PBE+U predicts that CrF7Sb (space group #11) has a formation energy of -2.61 eV/atom.
RPBE predicts that GeN4Si2 (space group #122) has a formation energy of -0.48 eV/atom.